Task: estimate the DD-PBE0 on HSE06 geometries result for an Y interstitial defect (Y_i) in diamond cubic Si (charge +1, spin 1, about C3v symmetry, nucleus: Si with 4 Si at 2.31 to 2.55 Å and 1 Y at 2.57 Å, 2.57 Å from the atom with the most spin, mean of 3 alike) (remark: the ground state is unsure).
Answer: Voronoi spin population of the atom 0.047 electrons